Ni2Sn (space group P63/mmc) by MACE-MPA-0 (machine-learned potential) -> bulk elastic modulus 151 GPa